DFT results

Zr2OsCu in P4/mmm, +0.8% uniaxial strain along [110]
functional: PBE
atomic volume: 17.7 A^3/atom